At the DFT (PBEsol) level, Rb4BrF3 (space group Pm-3m) (remark: doubtful) shows a directionally averaged hole effective mass (harmonic mean) of 1.399 m_0.